According to r2SCAN, NiPtGe2 in Pmc2_1, No. 26 has an average Ni Bader charge of -0.10 e, an average Pt Bader charge of -0.68 e and an average Ge Bader charge of 0.39 e.

According to r2SCAN, MgAg2Au2 in C2/m has a V_zz(Mg) of 0.54 ×10²¹ V/m², a Mg quadrupolar asymmetry parameter η_Q of 0.21, a Mg quadrupolar coupling magnitude of 2.59 MHz, a highest-frequency Mg NQR line of 0.770 MHz, a V_zz(Ag) of -1.78 ×10²¹ V/m² and an Ag quadrupolar asymmetry parameter η_Q of 0.68.

According to r2SCAN+rVV10, Mg6GaBi3 in Pbam has an average Mg Bader charge of 1.48 e, an average Ga Bader charge of -2.24 e and an average Bi Bader charge of -2.22 e.

According to r2SCAN, BaAuGa3 in Cmcm, No. 63 has a plasma energy ħω_p of 4.95 eV, an RMS Fermi velocity of 7.99 ×10⁵ m/s, a resistivity–mean free path product (ρλ) of 16.9 ×10⁻¹⁶ Ω m², a lowest Drude plasma frequency of 4.34 eV, a max. plasma freq. of 5.53 eV and a resistivity scaling figure of merit ρλ for the best axis of 13.8 ×10⁻¹⁶ Ω m².

At the r2SCAN+rVV10 level, BaSr2GeO in P4/mmm, No. 123 shows an absorptance averaged over the solar spectrum in the opaque limit of 63 %, a visible light transmittance of a 10 nm film of 39 %, a bandwidth of hyperbolic dispersion of 0.00 eV and a mean imaginary dielectric constant ε₂ due to interband transitions at wavelengths of 800 to 2500 nm of 9.2.

At the r2SCAN level, BaZnSiO4 (barium zinc orthosilicate) in P6_3, No. 173 shows an occupation n_2p per O atom of 5.3 and a normalized first moment of the occupied O 2p projected density of states about the VBM of -2.18 eV.

According to r2SCAN, LaRhGe2 in Cmcm, No. 63 has a 5d-projected local density of states at the Fermi level per eV per lanthanum atom of 0.53, a 4f-projected local density of states at the Fermi level per eV per lanthanum atom of 0.080, a 4d-projected local density of states at the Fermi level per eV per rhodium atom of 0.42, a 4s-projected local density of states at the Fermi level per eV per germanium atom of 0.033 and a 4p-projected local density of states at the Fermi level per eV per germanium atom of 0.29.

According to r2SCAN, beta-Gd2B4O9 has a bulk modulus B of 159 GPa.

According to r2SCAN+rVV10, CdSiSb2 in I-42d has an average electron effective mass of 0.06 m₀.

At the r2SCAN+rVV10 level, K3Sm3ThSe8 in R-3m, No. 166 shows a first-neighbor distance r(Th–Se) of 2.92 Å, a first-neighbor distance r(Sm–Se) of 2.93 Å and a first-neighbor distance r(K–Se) of 3.30 Å.

At the r2SCAN level, Cu3Au2Zn2 in C2/m, No. 12 shows an unscreened free-carrier plasma energy ħω_p of 7.58 eV, a lowest bare plasma energy over all polarisations of 7.46 eV, a localized surface plasmon resonance quality factor −ε_1/ε_2 at 633 nm of 2.3, an absorptance averaged over the solar spectrum in the opaque limit of 21 %, a visible light transmittance of a 10 nm film of 43 % and a bandwidth of hyperbolic dispersion of 0.00 eV.

At the r2SCAN + spin-orbit coupling level, C11H11N3O in P21 shows a r2SCAN-calculated gap including spin-orbit effects of 2.34 eV.

At the HSE06 level, RbP3O8 in P-3, No. 147 shows a computed band gap E_g of 7.22 eV.

According to r2SCAN+rVV10, Tl2DyBiSe4 in P2/m, No. 10 has a splitting of the top two valence bands of 1.05 eV.

According to r2SCAN+rVV10 shifted to the HSE06 gap, Sb2Te5 in C2/m, No. 12 has a refractive index along the b axis at 589 nm of 4.98, a RI (λ = 589 nm, ⊥ ab plane) of 4.75 and a refractive index along the a axis at 589 nm of 4.93.

According to r2SCAN, Sc6RhIn5 in Cmmm, No. 65 has an unscreened free-carrier plasma energy ħω_p of 2.17 eV, a lowest bare plasma energy over all polarisations of 1.94 eV, a first (lowest) plasmon energy of 12.71 eV, an absorptance averaged over the solar spectrum in the opaque limit of 45 %, a visible light transmittance of a 10 nm film of 27 % and a bandwidth of hyperbolic dispersion of 0.00 eV.

At the r2SCAN level, Sc3MnAl3Ge2 in P-62m, No. 189 shows a heat of formation of -0.67 eV atom⁻¹.

According to r2SCAN, PdBi in P6_3/mmc, No. 194 has a heat of formation of -0.30 eV atom⁻¹.

At the r2SCAN+rVV10 level, Tl3HfSb3Se8 in R-3m shows a first-neighbor distance r(Hf–Se) of 2.71 Å, a first-neighbor distance r(Sb–Se) of 2.86 Å and a first-neighbor distance r(Tl–Se) of 3.20 Å.

At the HSE06 level, ScAuGe in F-43m shows a computed band gap E_g of 0.50 eV.

According to r2SCAN, TiTaRh2 in P4/mmm, No. 123 has an interband imaginary permittivity ε″ at 0.5 eV of 74, an interband imaginary permittivity ε″ at 0.75 eV of 31, an interband imaginary permittivity ε″ at 1 eV of 21, an interband imaginary permittivity ε″ at 1.25 eV of 23, an interband imaginary permittivity ε″ at 1.5 eV of 24 and an interband imaginary permittivity ε″ at 2 eV of 24.

At the HSE06 level, Am4CmN5 in I4/m, No. 87 shows a computed spin-resolved band gap (one channel) of 1.94 eV.

At the r2SCAN level, Gd2W4O15 in P2_1/c, No. 14 shows a splitting between the top valence band and the next same-spin band of 0.00 eV.

According to r2SCAN+U, CaMnB2O5 in P2_1/c, No. 14 has a conduction-band density-of-states effective mass of 0.54 m₀, a conduction-band effective DOS at room temperature of 9.9e+18 per cm³, a splitting between the lowest CB and the next like-spin CB of 0.52 eV, a hole effective mass of 7.1 m₀, a DOS effective mass m*_DOS (holes) of 7.2 m₀ and an effective DOS N_v (T = 300 K) of 4.9e+20 per cm³.

At the r2SCAN+rVV10 level, RbAgBiCl6 in C2 shows a volume of 32.0 Å³/atom.

At the HSE06 level, TbFeO3 (terbium orthoferrite) in Pnma, No. 62 (remark: 4f moments left out) shows a magnitude of the largest Fe magnetic moment within atomic spheres of 3.98 μB. Measurements on TbFeO3 (Pnma) find an ordered moment of 4.8 μB (for Fe, 1.5 K, neutron diffraction).

At the r2SCAN+rVV10 level, Zn3AsICl2 in Pm shows an I quadrupolar coupling magnitude of 370 MHz and a highest-frequency I NQR line of 111 MHz.

According to r2SCAN, La2ZnSi3 in P-6m2, No. 187 has a small-sphere absorption in water over the 400–700 nm range of 16 μm²/μm³ and a small-sphere absorption in water over the 700–1350 nm range of 5.4 μm²/μm³.

According to r2SCAN, CaRuIn4 in Cmcm, No. 63 has a V_zz(Ca) of 2.14 ×10²¹ V/m², a Ca quadrupolar asymmetry parameter η_Q of 0.10, a Ca quadrupolar coupling magnitude of 2.11 MHz, a highest-frequency Ca NQR line of 0.453 MHz, a V_zz(Ru) of -4.05 ×10²¹ V/m² and a Ru quadrupolar asymmetry parameter η_Q of 0.34.

According to HSE06, RbSc2InS4 in P-6m2 has a computed minimum direct energy gap of 2.79 eV and a computed band-gap energy (incl. SOC) of 1.84 eV.

According to r2SCAN, VPd14Al in P4/mmm, No. 123 has a magnetic moment per atom of 0.06 μB/atom.

According to r2SCAN+rVV10, Ba4GeBr3 in P2/c, No. 13 has a volume of 37.5 Å³/atom.